DFT results

crystal & space group & system & method & remark & result & expt. \\
\hline
rutile-type SiO2 (101) & - & film thickness 9.0 Å & LDA & - & surface energy per unit area 2.51 J/m² & SiO2 (amorphous): mean surface energy = 0.26 J/m² (siloxane (Si-O-Si) surface) \\
MnCo4 intermetallic & I4/m & (110)-oriented surface, film thickness 7.7 Å & r2SCAN+rVV10 & - & N(E) within ~0.2 eV of EF 0.750 states/eV per atom; electron spin polarization in an energy window around EF -59.02 %; maximum atom-resolved spin moment 3.550 μB & - \\
MgTlO6I (11-20) & P312 & film thickness 5.2 Å & r2SCAN & - & nearest-neighbor distance averaged over all atoms 1.872 Å; separation of the film's two opposite outermost atomic planes 4.998 Å; shortest interatomic distance 1.785 Å & - \\
BaAuSn3 intermetallic & I4mm & (100)-oriented surface, film thickness 5.0 Å & PBEsol & - & work function 4.03 eV & - \\
Sr2PdTeO6 & C2/m & substitutional Se on the Te site, 16.7% Se doping & HSE06 & - & unit cell dimension a 10.73 Å; unit-cell parameter b 5.357 Å; c-axis lattice parameter 5.062 Å; average of the 6 shortest interatomic distances from the doping site 1.817 Å; volume change per atom -1.192 % & - \\
ordered ScZrFeSi0.5Ge1.5 & Cm & - & MS0 & doubtful: it includes the strain energy of another functional's geometry & excess enthalpy over a mechanical mixture of C2/m ScZrFeGe2 and C2/m ScZrFeSi2 -12.16 meV atom⁻¹ & - \\
CsCuBr3 & I4/mmm & - & PBEsol & - & lowest optical phonon frequency at Γ (imaginary shown as negative) 43.01 cm^-1 & - \\
TaNi2P2 & - & (11-20) film, about 15 Å thick (on the ordered crystal's own axes), with Pt for the outermost Ni & PBEsol & - & nearest-neighbor distance averaged over all atoms 2.253 Å; vertical distance between the top and bottom atoms 13.25 Å; nearest-neighbor distance between a substituted site and the rest of the film 2.299 Å & - \\
Au2Cu3 intermetallic & R-3m & - & PET-MAD-S 1.6 (machine-learned potential) & - & V/N 14.8 Å³ per atom & - \\
InSbGeTe4 & R3m & atomically thin sheet, layer count 1 & SevenNet-0 (machine-learned potential) & doubtful: it includes the strain energy of another functional's geometry & formation energy -0.20 eV per atom & - \\
Fe5Co & P-3m1 & Zn substituting for Co, 12.5% Zn & r2SCAN & - & unit cell dimension a 2.526 Å; c-axis lattice parameter 26.05 Å; volume change per atom 21.47 % & - \\
ordered AlAs0.2Sb0.8 & I-4 & substitutional Bi on the Sb site, 1 of 16 replaced & PBEsol & - & substitution energy E_sub 0.50 eV & - \\
tantalum niobium vanadium nitride Ta2Nb3VN6 & P-6m2 & substitutional Sn on the Nb site (site 2 of 2), 1 of 12 replaced & HISS & - & N(E) within ~0.4 eV of EF 0.183 states/eV per atom & - \\
GaAl3As4 & R3m & Pb substituting for Al (site 4 of 6), 1 in 18 & r2SCAN+rVV10 & doubtful & computed largest gap near EF 0.759 eV & undoped Ga0.25Al0.75As (alloy, F-43m): band gap = 2.0 eV (300 K, indirect, Schottky barrier photoresponse) \\
Ga2NAs & R3m & - & LDA & doubtful & N(E) within ~0.4 eV of EF 0.122 states/eV per atom & - \\
TaPt8 & I4/mmm & - & r2SCAN & - & V/N 15.4 Å³ per atom & - \\